Calculated properties

| crystal | system | functional | remark | result |
|---|---|---|---|---|
| amorphous In-Ga-Zn oxide (In:Ga:Zn = 5:1:6) | Ga atom (neighbours O at 1.84, 1.85, 1.86 and 1.87 Å; nearest metal Zn at 2.96 Å; 4.48 Å from the defect) at an O vacancy holding two H (charge +1; as one H on metal and a hydroxyl; the missing O was bonded to 2 In and 1 Ga; nearest metals Ga at 1.9 Å, In at 2.4 Å, In at 2.5 Å, Zn at 3.2 Å and Zn at 3.7 Å) | LAK on r²SCAN geometries | a learned potential made the glass; this form is never the stable one in HSE06 | net s spin on the atom (in its PAW sphere) 0.004 electrons; net p spin on the atom (in its PAW sphere) 0.004 electrons; net d spin on the atom (in its PAW sphere) 0.001 electrons |
| amorphous InGaZnO4 of low density (5.24 g/cm³) | In atom (neighbours O at 2.12, 2.12, 2.15, 2.16 and 2.23 Å; nearest metal Zn at 3.19 Å; 3.91 Å from the defect) at an O vacancy holding one H (charge 0; as H on metal; the missing O was bonded to 1 In and 2 Zn; nearest metals Zn at 1.8 Å, In at 1.9 Å, Zn at 2.1 Å, Zn at 2.5 Å and Zn at 3.2 Å) | DFT-r2SCAN | a learned potential made the glass; this form is never the stable one in HSE06 | net s spin on the atom (in its PAW sphere) 0.002 electrons; net p spin on the atom (in its PAW sphere) 0.001 electrons; net d spin on the atom (in its PAW sphere) 0.001 electrons |
| amorphous In-Ga-Zn oxide (In:Ga:Zn = 2:1:1) | In atom (neighbours O at 2.02, 2.07, 2.10 and 2.56 Å; nearest metal Zn at 2.97 Å; 1.99 Å from the defect) with the most spin in its sphere at an O vacancy (charge +1; the missing O was bonded to 3 In and 1 Zn; nearest metals Zn at 1.9 Å, In at 2.0 Å, In at 2.4 Å, In at 2.7 Å and Zn at 3.5 Å) | LAK on r²SCAN geometries | a learned potential made the glass; this form is never the stable one in HSE06 | net s spin on the atom (in its PAW sphere) 0.073 electrons; net p spin on the atom (in its PAW sphere) 0.085 electrons; net d spin on the atom (in its PAW sphere) 0.004 electrons |
| amorphous mixed oxide of indium, gallium and zinc in the atomic proportions 1:3:6 | In atom (neighbours O at 2.13, 2.13, 2.15, 2.16, 2.23 and 2.27 Å; nearest metal Zn at 3.07 Å; 3.29 Å from the defect) at an O vacancy holding one H (charge 0; as H on metal; the missing O was bonded to 1 Ga and 3 Zn; nearest metals Ga at 1.8 Å, Zn at 2.0 Å, Zn at 2.0 Å, Zn at 2.6 Å and In at 3.3 Å) | HSE06 on r²SCAN geometries | a learned potential made the glass; this form is never the stable one in HSE06 | net s spin on the atom (in its PAW sphere) 0.001 electrons; net p spin on the atom (in its PAW sphere) 0.001 electrons; net d spin on the atom (in its PAW sphere) 0.001 electrons |
| amorphous mixed oxide of indium, gallium and zinc in the atomic proportions 2:3:1 | O atom (neighbours Ga at 1.84 Å (which has 4 O), Zn at 1.99 Å (5 O), In at 2.11 Å (5 O); 2.63 Å from the defect) at interstitial H (charge 0; as H on metal; nearest metals Zn at 1.9 Å, Zn at 1.9 Å, In at 2.8 Å, In at 3.0 Å and Ga at 3.2 Å) | LAK on r²SCAN geometries | a learned potential made the glass; this form is never the stable one in HSE06 | net s spin on the atom (in its PAW sphere) 0.002 electrons; net p spin on the atom (in its PAW sphere) 0.064 electrons |
| amorphous In-Ga mixed oxide with a molar In-to-Ga ratio of 1:5 | Ga atom (neighbours O at 1.81, 1.86, 1.88 and 1.89 Å; nearest metal Ga at 3.04 Å; 4.7 Å from the defect) at an O vacancy (charge +1; the missing O was bonded to 3 Ga; nearest metals Ga at 1.5 Å, Ga at 2.4 Å, Ga at 2.7 Å, Ga at 2.8 Å and Ga at 3.1 Å) | LAK on r²SCAN geometries | a learned potential made the glass; it may ionize in a larger cell; this form is never the stable one in HSE06 | net s spin on the atom (in its PAW sphere) 0.010 electrons; net p spin on the atom (in its PAW sphere) 0.006 electrons; net d spin on the atom (in its PAW sphere) 0.000 electrons |
| amorphous mixed oxide of indium, gallium and zinc in the atomic proportions 1:4:1 | Ga atom (neighbours O at 1.86, 1.92, 1.95, 1.99 and 2.02 Å; nearest metal Ga at 2.83 Å; 2.03 Å from the defect) at an O vacancy (charge +1; the missing O was bonded to 3 Ga; nearest metals Ga at 1.7 Å, Ga at 2.0 Å, Ga at 2.1 Å, Ga at 2.8 Å and Ga at 3.4 Å) | DFT-r2SCAN | a learned potential made the glass; this form is never the stable one in HSE06 | net s spin on the atom (in its PAW sphere) 0.004 electrons; net p spin on the atom (in its PAW sphere) 0.007 electrons; net d spin on the atom (in its PAW sphere) 0.006 electrons |
| amorphous Ga-Zn oxide (Ga:Zn = 2:1) | Zn atom (neighbours O at 2.07, 2.07, 2.09, 2.11 and 2.22 Å; nearest metal Zn at 2.95 Å; 4.59 Å from the defect) at an O vacancy (charge +1; the missing O was bonded to 3 Ga; nearest metals Ga at 1.9 Å, Ga at 2.1 Å, Ga at 2.4 Å, Ga at 2.8 Å and Zn at 3.1 Å) | HSE06 on r²SCAN geometries | a learned potential made the glass; this form is never the stable one in HSE06 | net s spin on the atom (in its PAW sphere) 0.003 electrons; net p spin on the atom (in its PAW sphere) 0.002 electrons; net d spin on the atom (in its PAW sphere) 0.001 electrons |
| amorphous mixed oxide of indium, gallium and zinc in the atomic proportions 3:1:1 | In atom (neighbours O at 2.02, 2.08, 2.08, 2.11 and 2.31 Å; nearest metal Ga at 3.05 Å; 4.03 Å from the defect) at an O vacancy (charge +1; the missing O was bonded to 2 In, 1 Ga and 1 Zn; nearest metals Ga at 1.6 Å, In at 2.2 Å, In at 2.3 Å, Zn at 2.6 Å and Ga at 3.2 Å) | LAK on r²SCAN geometries | a learned potential made the glass; the structure isn't a minimum in HSE06; it may ionize in a larger cell; this form is never the stable one in HSE06 | net s spin on the atom (in its PAW sphere) 0.002 electrons; net p spin on the atom (in its PAW sphere) -0.001 electrons; net d spin on the atom (in its PAW sphere) 0.000 electrons |
| amorphous In-Ga-Zn oxide (In:Ga:Zn = 1:2:1) | In atom (neighbours O at 2.10, 2.11, 2.14, 2.19 and 2.21 Å; nearest metal Ga at 3.02 Å; 6.35 Å from the defect) at interstitial H (charge 0; as H on metal; nearest metals Zn at 1.7 Å, Zn at 2.6 Å, Ga at 2.9 Å, Ga at 3.2 Å and Zn at 3.3 Å) | DFT-r2SCAN | a learned potential made the glass; the structure isn't a minimum in HSE06; this form is never the stable one in HSE06 | net s spin on the atom (in its PAW sphere) 0.001 electrons; net p spin on the atom (in its PAW sphere) 0.001 electrons; net d spin on the atom (in its PAW sphere) 0.000 electrons |
| amorphous In-Zn mixed oxide with a molar In-to-Zn ratio of 1:1 | O atom (neighbours Zn at 1.93 Å (which has 5 O), Zn at 1.94 Å (4 O), In at 2.17 Å (5 O), In at 2.30 Å (4 O); 3.43 Å from the defect) at an O vacancy (charge +1; the missing O was bonded to 2 In and 1 Zn; nearest metals In at 2.0 Å, Zn at 2.1 Å, In at 2.3 Å, In at 3.1 Å and Zn at 3.8 Å) | DFT-r2SCAN | a learned potential made the glass; it may ionize in a larger cell; this form is never the stable one in HSE06 | net s spin on the atom (in its PAW sphere) 0.006 electrons; net p spin on the atom (in its PAW sphere) 0.043 electrons |
| amorphous mixed oxide of indium, gallium and zinc in the atomic proportions 5:1:3 | In atom (neighbours O at 2.13, 2.18, 2.19, 2.20 and 2.60 Å; nearest metal Zn at 3.06 Å; 2.04 Å from the defect) with the most spin in its sphere at an O vacancy holding one H (charge 0; as H on metal; the missing O was bonded to 2 In, 1 Ga and 1 Zn; nearest metals In at 2.0 Å, In at 2.0 Å, In at 2.6 Å, In at 3.3 Å and Ga at 3.5 Å) | LAK on r²SCAN geometries | a learned potential made the glass; the structure isn't a minimum in HSE06; it may ionize in a larger cell; this form is never the stable one in HSE06 | net s spin on the atom (in its PAW sphere) 0.098 electrons; net p spin on the atom (in its PAW sphere) 0.050 electrons; net d spin on the atom (in its PAW sphere) 0.005 electrons |
| amorphous Ga2O3 | Ga atom (neighbours O at 1.82, 1.84, 1.87 and 1.88 Å; nearest metal Ga at 2.91 Å; 4.51 Å from the defect) at an O vacancy (charge +1; the missing O was bonded to 4 Ga; nearest metals Ga at 1.7 Å, Ga at 2.1 Å, Ga at 2.2 Å, Ga at 2.3 Å and Ga at 3.3 Å) | DFT-r2SCAN | a learned potential made the glass; this form is never the stable one in HSE06 | net s spin on the atom (in its PAW sphere) 0.003 electrons; net p spin on the atom (in its PAW sphere) 0.004 electrons; net d spin on the atom (in its PAW sphere) 0.002 electrons |
| amorphous Ga-Zn oxide (Ga:Zn = 1:1) | Ga atom (neighbours O at 1.83, 1.85, 1.89 and 1.92 Å; nearest metal Zn at 2.93 Å; 4.14 Å from the defect) at an O vacancy (charge +1; the missing O was bonded to 1 Ga and 2 Zn; nearest metals Zn at 1.7 Å, Ga at 1.9 Å, Zn at 2.1 Å, Ga at 3.1 Å and Ga at 3.4 Å) | HSE06 on r²SCAN geometries | a learned potential made the glass; this form is never the stable one in HSE06 | net s spin on the atom (in its PAW sphere) 0.002 electrons; net p spin on the atom (in its PAW sphere) 0.003 electrons; net d spin on the atom (in its PAW sphere) 0.001 electrons |
| amorphous In-Ga oxide (In:Ga = 1:2) | O atom (neighbours Ga at 1.86 Å (which has 3 O), Ga at 1.89 Å (4 O), In at 2.20 Å (6 O); 3.07 Å from the defect) at an O vacancy (charge +1; the missing O was bonded to 4 Ga; nearest metals Ga at 1.9 Å, Ga at 2.3 Å, Ga at 2.3 Å, Ga at 2.4 Å and Ga at 3.2 Å) | HSE06 on r²SCAN geometries | a learned potential made the glass; this form is never the stable one in HSE06 | net s spin on the atom (in its PAW sphere) 0.004 electrons; net p spin on the atom (in its PAW sphere) 0.059 electrons |
| amorphous mixed oxide of indium, gallium and zinc in the atomic proportions 4:2:3 | O atom (neighbours In at 2.10 Å (which has 5 O), In at 2.11 Å (5 O), In at 2.17 Å (6 O); H at 2.09 Å; 2.09 Å from the defect) at interstitial H (charge 0; as H on metal; nearest metals Zn at 1.8 Å, Ga at 2.6 Å, Zn at 2.8 Å, In at 2.8 Å and In at 3.1 Å) | HSE06 on r²SCAN geometries | a learned potential made the glass; the structure isn't a minimum in HSE06; this form is never the stable one in HSE06 | net s spin on the atom (in its PAW sphere) 0.006 electrons; net p spin on the atom (in its PAW sphere) 0.077 electrons |
| amorphous In-Ga mixed oxide with a molar In-to-Ga ratio of 3:1 | In atom (neighbours O at 2.04, 2.06, 2.12, 2.19 and 2.32 Å; nearest metal In at 3.26 Å; 6.12 Å from the defect) at an O vacancy holding one H (charge 0; as H on metal; the missing O was bonded to 2 In and 2 Ga; nearest metals Ga at 2.0 Å, In at 2.3 Å, Ga at 2.4 Å, In at 2.4 Å and Ga at 3.4 Å) | DFT-r2SCAN | a learned potential made the glass; it may ionize in a larger cell; this form is never the stable one in HSE06 | net s spin on the atom (in its PAW sphere) 0.004 electrons; net p spin on the atom (in its PAW sphere) 0.002 electrons; net d spin on the atom (in its PAW sphere) 0.001 electrons |
| amorphous Ga-Zn mixed oxide with a molar Ga-to-Zn ratio of 5:1 | H atom (neighbours Ga at 1.58 Å (which has 3 O), Ga at 1.77 Å (4 O); nearest O at 2.30 and 2.46 Å) at an O vacancy holding two H (charge +1; as unbonded H and H on metal; the missing O was bonded to 3 Ga; nearest metals Ga at 1.7 Å, Ga at 2.1 Å, Ga at 2.5 Å, Ga at 3.0 Å and Ga at 3.4 Å) | DFT-r2SCAN | a learned potential made the glass; this form is never the stable one in HSE06 | net s spin on the atom (in its PAW sphere) 0.001 electrons |
| amorphous In-Ga-Zn oxide (In:Ga:Zn = 3:2:1) | O atom (neighbours In at 2.11 Å (which has 5 O), In at 2.11 Å (4 O), In at 2.16 Å (6 O); 2.92 Å from the defect) at an O vacancy (charge +1; the missing O was bonded to 2 In and 1 Ga; nearest metals In at 1.8 Å, In at 2.1 Å, Ga at 2.3 Å, In at 3.0 Å and Ga at 3.4 Å) | DFT-r2SCAN | a learned potential made the glass; it may ionize in a larger cell; this form is never the stable one in HSE06 | net s spin on the atom (in its PAW sphere) 0.005 electrons; net p spin on the atom (in its PAW sphere) 0.064 electrons |
| amorphous Ga-Zn mixed oxide with a molar Ga-to-Zn ratio of 1:5 | Zn atom (neighbours O at 1.95, 2.00 and 2.03 Å; nearest metal Zn at 2.76 Å; 1.91 Å from the defect) with the most spin in its sphere at an O vacancy (charge +1; the missing O was bonded to 4 Zn; nearest metals Zn at 1.8 Å, Zn at 1.9 Å, Zn at 2.4 Å, Zn at 3.0 Å and Zn at 3.1 Å) | DFT-r2SCAN | a learned potential made the glass; this form is never the stable one in HSE06 | net s spin on the atom (in its PAW sphere) 0.070 electrons; net p spin on the atom (in its PAW sphere) 0.057 electrons; net d spin on the atom (in its PAW sphere) 0.002 electrons |
| amorphous mixed oxide of indium, gallium and zinc in the atomic proportions 2:1:3 | O atom (neighbours Ga at 1.86 Å (which has 3 O), In at 2.14 Å (5 O), In at 2.16 Å (6 O); 2.9 Å from the defect) at an O vacancy (charge +1; the missing O was bonded to 1 In, 1 Ga and 2 Zn; nearest metals Ga at 1.8 Å, Zn at 2.2 Å, Zn at 2.3 Å, In at 2.5 Å and Zn at 3.5 Å) | LAK on r²SCAN geometries | a learned potential made the glass; this form is never the stable one in HSE06 | net s spin on the atom (in its PAW sphere) 0.005 electrons; net p spin on the atom (in its PAW sphere) 0.044 electrons |
| amorphous Ga-Zn mixed oxide with a molar Ga-to-Zn ratio of 1:2 | H atom (neighbours Zn at 1.61 Å (which has 3 O), Zn at 1.75 Å (4 O); nearest O at 2.53 and 2.53 Å) at an O vacancy holding one H (charge 0; as H on metal; the missing O was bonded to 1 Ga and 2 Zn; nearest metals Zn at 1.4 Å, Zn at 2.0 Å, Ga at 2.6 Å, Ga at 3.2 Å and Zn at 3.5 Å) | LAK on r²SCAN geometries | a learned potential made the glass; this form is never the stable one in HSE06 | net s spin on the atom (in its PAW sphere) 0.002 electrons |
| amorphous In-Zn mixed oxide with a molar In-to-Zn ratio of 1:3 | Zn atom (neighbours O at 2.00, 2.01, 2.01 and 2.08 Å; H at 2.13 Å; nearest metal Zn at 2.91 Å; 2.13 Å from the defect) at interstitial H (charge 0; as H on metal; nearest metals Zn at 1.7 Å, Zn at 2.1 Å, Zn at 2.5 Å, Zn at 2.8 Å and Zn at 3.1 Å) | LAK on r²SCAN geometries | a learned potential made the glass; the structure isn't a minimum in HSE06; this form is never the stable one in HSE06 | net s spin on the atom (in its PAW sphere) -0.004 electrons; net p spin on the atom (in its PAW sphere) -0.001 electrons; net d spin on the atom (in its PAW sphere) 0.021 electrons |
| amorphous In-Ga-Zn oxide (In:Ga:Zn = 1:1:4) | Zn atom (neighbours O at 1.94, 1.94 and 1.95 Å; H at 1.72 Å; nearest metal Zn at 3.00 Å; 1.72 Å from the defect) at interstitial H (charge 0; as H on metal; nearest metals Zn at 1.7 Å, Zn at 1.8 Å, Ga at 3.1 Å, Ga at 3.2 Å and Zn at 3.7 Å) | LAK on r²SCAN geometries | a learned potential made the glass; the structure isn't a minimum in HSE06; this form is never the stable one in HSE06 | net s spin on the atom (in its PAW sphere) 0.003 electrons; net p spin on the atom (in its PAW sphere) 0.026 electrons; net d spin on the atom (in its PAW sphere) 0.048 electrons |
| amorphous In-Zn mixed oxide with a molar In-to-Zn ratio of 1:2 | In atom (neighbours O at 2.09, 2.09, 2.10 and 2.19 Å; nearest metal Zn at 2.99 Å; 2.03 Å from the defect) with the most spin in its sphere at an O vacancy (charge +1; the missing O was bonded to 2 In and 2 Zn; nearest metals In at 2.0 Å, Zn at 2.1 Å, In at 2.2 Å, Zn at 2.9 Å and Zn at 3.5 Å) | HSE06 on r²SCAN geometries | a learned potential made the glass; it may ionize in a larger cell; this form is never the stable one in HSE06 | net s spin on the atom (in its PAW sphere) 0.048 electrons; net p spin on the atom (in its PAW sphere) 0.039 electrons; net d spin on the atom (in its PAW sphere) 0.011 electrons |
| amorphous In-Ga-Zn oxide (In:Ga:Zn = 2:1:2) | Zn atom (neighbours O at 1.93, 1.96 and 2.01 Å; nearest metal Zn at 2.81 Å; 1.47 Å from the defect) with the most spin in its sphere at an O vacancy (charge +1; the missing O was bonded to 1 In and 3 Zn; nearest metals Zn at 1.5 Å, Zn at 2.1 Å, In at 2.5 Å, Zn at 3.5 Å and Ga at 3.6 Å) | DFT-r2SCAN | a learned potential made the glass; it may ionize in a larger cell; this form is never the stable one in HSE06 | net s spin on the atom (in its PAW sphere) 0.085 electrons; net p spin on the atom (in its PAW sphere) 0.069 electrons; net d spin on the atom (in its PAW sphere) -0.010 electrons |
| amorphous In-Zn mixed oxide with a molar In-to-Zn ratio of 2:1 | O atom (neighbours Zn at 1.96 Å (which has 4 O), In at 2.08 Å (5 O), In at 2.11 Å (5 O); 2.92 Å from the defect) at an O vacancy (charge +1; the missing O was bonded to 3 In; nearest metals In at 1.5 Å, In at 1.9 Å, In at 3.4 Å, Zn at 3.5 Å and In at 3.5 Å) | LAK on r²SCAN geometries | a learned potential made the glass; it may ionize in a larger cell; this form is never the stable one in HSE06 | net s spin on the atom (in its PAW sphere) 0.003 electrons; net p spin on the atom (in its PAW sphere) 0.037 electrons |
| amorphous mixed oxide of indium, gallium and zinc in the atomic proportions 4:1:1 | In atom (neighbours O at 2.08, 2.19, 2.20, 2.21 and 2.25 Å; nearest metal Zn at 3.01 Å; 5.06 Å from the defect) at an O vacancy (charge +1; the missing O was bonded to 2 In and 1 Ga; nearest metals In at 1.9 Å, In at 2.0 Å, Ga at 2.8 Å, In at 3.2 Å and In at 4.0 Å) | DFT-r2SCAN | a learned potential made the glass; it may ionize in a larger cell; this form is never the stable one in HSE06 | net s spin on the atom (in its PAW sphere) 0.003 electrons; net p spin on the atom (in its PAW sphere) 0.001 electrons; net d spin on the atom (in its PAW sphere) 0.000 electrons |
| amorphous mixed oxide of indium, gallium and zinc in the atomic proportions 3:1:2 | In atom (neighbours O at 2.08, 2.08, 2.14, 2.18 and 2.30 Å; H at 2.44 Å; nearest metal In at 3.05 Å; 2.44 Å from the defect) at interstitial H (charge 0; as H on metal; nearest metals Zn at 1.9 Å, In at 2.1 Å, In at 2.4 Å, Zn at 2.8 Å and In at 3.3 Å) | HSE06 on r²SCAN geometries | a learned potential made the glass; the structure isn't a minimum in HSE06; this form is never the stable one in HSE06 | net s spin on the atom (in its PAW sphere) -0.004 electrons; net p spin on the atom (in its PAW sphere) -0.002 electrons; net d spin on the atom (in its PAW sphere) 0.005 electrons |
| amorphous In-Ga mixed oxide with a molar In-to-Ga ratio of 1:1 | O atom (neighbours Ga at 1.82 Å (which has 4 O), Ga at 1.90 Å (3 O), In at 2.14 Å (4 O); 2.92 Å from the defect) at an O vacancy (charge +1; the missing O was bonded to 3 Ga; nearest metals Ga at 1.9 Å, Ga at 2.1 Å, Ga at 2.3 Å, Ga at 3.3 Å and In at 3.4 Å) | LAK on r²SCAN geometries | a learned potential made the glass; the structure isn't a minimum in HSE06; it may ionize in a larger cell; this form is never the stable one in HSE06 | net s spin on the atom (in its PAW sphere) 0.008 electrons; net p spin on the atom (in its PAW sphere) 0.042 electrons |
| amorphous mixed oxide of indium, gallium and zinc in the atomic proportions 1:1:2 | Ga atom (neighbours O at 1.82, 1.83, 1.85 and 1.88 Å; nearest metal Ga at 3.11 Å; 4.9 Å from the defect) at an O vacancy (charge +1; the missing O was bonded to 1 In, 1 Ga and 2 Zn; nearest metals Zn at 2.2 Å, Ga at 2.3 Å, In at 2.5 Å, Zn at 2.7 Å and Zn at 2.9 Å) | LAK on r²SCAN geometries | a learned potential made the glass; this form is never the stable one in HSE06 | net s spin on the atom (in its PAW sphere) 0.002 electrons; net p spin on the atom (in its PAW sphere) 0.002 electrons; net d spin on the atom (in its PAW sphere) 0.001 electrons |